At the r²SCAN+rVV10 level, Hf(NEt2)4 adsorbed on hydroxylated anatase TiO2(001), with 4.7 terminal OH per nm² (coverage 0.39 per nm², reacted: HfC16H41N4 (with H from the surface, unbound)) (remark: not checked against measurements; the real surface's reconstruction is left out; other products may be lower) shows a reactive adsorption energy E_ads vs. gas-phase adsorbate (more negative = stronger binding) of -2.16 eV.
At the r²SCAN+rVV10 level, the O₃/β-Si₃N₄(0001) adsorption system, bare surface (coverage 0.67 per nm², reacted: split into O (on Si) and O2 (on N and Si), 1 O-O bond opened) (remark: not checked against measurements; the surface is metastable, as it has a lower form; other products may be lower) shows a reactive adsorption energy E_ads vs. gas-phase adsorbate (more negative = stronger binding) of -5.44 eV.
At the HSE06-D3//r²SCAN+rVV10 level, Si(100)-(2×1) with one Cl on each dimer atom and adsorbed SF₄ (coverage 0.85 per nm², reacted: split into SF2 (unbound) and 2 × F (on Si), 2 S-F bonds opened) (remark: not checked against measurements; other products may be lower) shows a reactive adsorption energy E_ads vs. gas-phase adsorbate (more negative = stronger binding) of -2.44 eV.
According to r²SCAN+rVV10, SnMe(NMe2)3 adsorbed on bare Cu(111) (coverage 0.67 per nm², reacted: split into SnC5H15N2 (on Cu) and C2H6N (on Cu), 1 Sn-N bond opened) (remark: this method missed its lab check; other products may be lower) has a reactive adsorption energy E_ads vs. gas-phase adsorbate (more negative = stronger binding) of -2.84 eV.
At the RPBE-D3//r²SCAN+rVV10 level, atomic O adsorbed on fluorinated α-Al2O3(0001), with 15.3 bridging F per nm² (coverage 0.73 per nm², reacted: OF (with F from the surface, on Al)) (remark: not checked against measurements; other products may be lower) shows a reactive adsorption energy E_ads vs. gas-phase adsorbate (more negative = stronger binding) of -0.33 eV.
At the rev-vdW-DF2//r²SCAN+rVV10 level, atomic F adsorbed on diamond(100)-(2×1), with one H on each dimer atom (coverage 0.99 per nm², reacted: HF (with H from the surface, unbound)) (remark: not checked against measurements) shows a reactive adsorption energy E_ads vs. gas-phase adsorbate (more negative = stronger binding) of -2.09 eV and a reactive adsorption energy (against half a free F2 molecule) of -0.91 eV.
At the vdW-DF2 level, GaCl₃ adsorbed on the bare (110) facet of Mo (coverage 0.89 per nm², reacted: split into Ga (on Mo) and 3 × Cl (on Mo), 3 Ga-Cl bonds opened) (remark: the same calculation in r2SCAN+rVV10 missed its lab check; counts from the monomer, though the vapour can be largely dimers) shows a reactive adsorption energy E_ads vs. gas-phase adsorbate (more negative = stronger binding) of -4.58 eV.
At the HSE06-D3//r²SCAN+rVV10 level, O3 adsorbed on amorphous SiO2 with 2.1 OSiMe3 and 2.1 OH per nm² (coverage 0.69 per nm², reacted: CH3O3 (with CH3 from the surface, on Si)) (remark: not checked against measurements; one small patch, and a learned potential made the glass; the surface is metastable, as it has a lower form; other products may be lower) shows a reactive adsorption energy E_ads vs. gas-phase adsorbate (more negative = stronger binding) of -3.09 eV.
According to r²SCAN+rVV10, XeF₂ adsorbed on the bare (0001) facet of Ti (coverage 0.84 per nm², reacted: split into Xe (unbound) and 2 × F (on Ti), 2 Xe-F bonds opened) (remark: this method missed its lab check; the slab's magnetism is unchecked; the slab's magnetism is probably much exaggerated) has a reactive adsorption energy E_ads vs. gas-phase adsorbate (more negative = stronger binding) of -10.19 eV.
According to ωB97M-V//r²SCAN+rVV10, Pt(MeCp)Me3 adsorbed on bare Ge(100), with buckled dimers (p(2×2)) (coverage 0.78 per nm², reacted: split into PtC8H13 (on Ge) and CH3 (on Ge), 1 Pt-C bond opened) (remark: the same calculation in r2SCAN+rVV10 missed its lab check; other products may be lower) has a reactive adsorption energy E_ads vs. gas-phase adsorbate (more negative = stronger binding) of -2.93 eV.
At the r²SCAN+rVV10 level, SiH3(NMe2) adsorbed on bare Co(0001) (coverage 1.19 per nm², reacted: split into SiC2H8N (on Co) and H (on Co), 1 Si-H bond opened) (remark: this method missed its lab check; other products may be lower) shows a reactive adsorption energy E_ads vs. gas-phase adsorbate (more negative = stronger binding) of -2.78 eV.
At the RPBE-D3//r²SCAN+rVV10 level, MoOCl₄ on clean Cu₂O(111) (coverage 0.81 per nm², reacted: split into MoOCl3 (on Cu and O) and Cl (on Cu), 1 Mo-Cl bond opened) (remark: not checked against measurements; the surface is metastable, as it has a lower form; other products may be lower) shows a reactive adsorption energy E_ads vs. gas-phase adsorbate (more negative = stronger binding) of -4.39 eV.
According to rev-vdW-DF2, F2 adsorbed on bare C54-TiSi2(001) (coverage 0.64 per nm², reacted: split into 2 × F (on Ti), 1 F-F bond opened) (remark: not checked against measurements; the thin slab distorts; the surface is metastable, as it has a lower form) has a reactive adsorption energy E_ads vs. gas-phase adsorbate (more negative = stronger binding) of -9.31 eV.
According to HSE06-D3//r²SCAN+rVV10, HCl on the unpassivated (111) face of bixbyite-phase Y₂O₃ (coverage 0.52 per nm², reacted: split into Cl (on Y) and H (on O), 1 Cl-H bond opened) (remark: not checked against measurements; other products may be lower) has a reactive adsorption energy E_ads vs. gas-phase adsorbate (more negative = stronger binding) of -3.57 eV.
At the RPBE-D3//r²SCAN+rVV10 level, ZrCl₄ adsorbed on GaN(0001) with OH on 3/4 of the top Ga atoms and H₂O on the remaining 1/4 (coverage 0.95 per nm², reacted: split into ZrCl3 (on O) and Cl (on Ga), 1 Zr-Cl bond opened) (remark: not checked against measurements; the slab has an unscreened polarization field; the surface is metastable, as it has a lower form; other products may be lower) shows a reactive adsorption energy E_ads vs. gas-phase adsorbate (more negative = stronger binding) of -2.23 eV.
At the ωB97M-V//r²SCAN+rVV10 level, EtSH adsorbed on bare β-Ga2O3(010) (coverage 0.73 per nm², reacted: split into C2H5S (on Ga) and H (on O), 1 S-H bond opened) (remark: not checked against measurements; the surface is metastable, as it has a lower form; other products may be lower) shows a reactive adsorption energy E_ads vs. gas-phase adsorbate (more negative = stronger binding) of -2.95 eV.